DFT results

[r2SCAN+rVV10 shifted to the HSE06 gap] C12H10N2O5Pb [No. 9]: refractive index at 589 nm in a direction 27° from the a axis = 1.75, n(589 nm) at 48° from c = 1.81, RI at 589 nm (along b) = 1.88
[r2SCAN+rVV10] Rb2Li2US4 (rubidium lithium uranium sulfide) [No. 12]: magnitude of the U spin magnetic moment with spin-orbit coupling = 1.76 μ_B
[r2SCAN] Na2MnGe2S6 [Cc]: maximum local spin magnetic moment μ_spin within a sphere = 4.18 μ_B, energy difference E_non-AM − E_AM between the most stable non-altermagnetic and altermagnetic orders = -5.7 meV per magnetic atom
[r2SCAN] V5Au [Cmmm]: volume = 14.1 A^3/atom
[r2SCAN] intermetallic Sr2Pd3Au4 [No. 69]: ρλ product along the least favorable axis = 26.1 ×10⁻¹⁶ Ω m²
[r2SCAN] intermetallic Mg4GaSn5 [No. 123]: formation enthalpy = -0.01 eV/atom
[r2SCAN] LaPtSi2 (lanthanum platinum silicide) [No. 63]: DOS at the Fermi level = 0.33 per eV per atom
[r2SCAN] intermetallic CaCuGa5 [No. 123]: Cu–Ga nearest-neighbor distance = 2.54 Å, first-neighbor distance r(Ga–Ga) = 2.67 Å, Ca–Ga nearest-neighbor distance = 2.97 Å
[r2SCAN] Ti2MnCo5B2 (titanium manganese cobalt boride) [No. 127]: ω_p = 2.56 eV, √⟨v_F²⟩ = 2.92 ×10⁵ m/s, λ × ρ_0 = 24.4 ×10⁻¹⁶ Ω m², minimum plasma frequency = 1.54 eV, largest principal plasma frequency = 3.86 eV, ρλ product along the best axis = 11.8 ×10⁻¹⁶ Ω m²
[r2SCAN+rVV10] Na2BaAg2Sb2 (sodium barium silver antimonide) [No. 166]: average QTAIM atomic volume of Na = 10.3 Å^3, average QTAIM atomic volume of Ba = 28.5 Å^3, average QTAIM atomic volume of Ag = 29.0 Å^3, average QTAIM atomic volume of Sb = 42.4 Å^3
[r2SCAN+U] TaMoO5 [C2/c]: electron effective mass = 0.67 m_e
[r2SCAN+rVV10] PdRhTe6 (palladium rhodium telluride) [No. 148]: imaginary dielectric function ε_2 (interband only) at 0.5 eV = 61, imaginary dielectric function ε_2 (interband only) at 0.75 eV = 56, imaginary dielectric function ε_2 (interband only) at 1 eV = 60, imaginary dielectric function ε_2 (interband only) at 1.25 eV = 47, imaginary dielectric function ε_2 (interband only) at 1.5 eV = 40, imaginary dielectric function ε_2 (interband only) at 2 eV = 27
[r2SCAN] intermetallic In2Ga5 [No. 12]: density = 6.51 g/cm3
[r2SCAN+rVV10] PbYCuTe3 (lead yttrium copper telluride) [No. 63]: effective electron mass in the b direction = 0.35 m_e, m_e*[100] = 0.40 m_e, conduction-band effective mass along c = 0.55 m_e
[r2SCAN] Ti2CrNi [Fm-3m]: local magnetic moment on Ti = 0.06 μ_B, local magnetic moment on Cr = -0.17 μ_B, local magnetic moment on Ni = 0.23 μ_B
[r2SCAN] Sc3Ag4Ge2Si2 [No. 71]: bulk elastic modulus = 107 GPa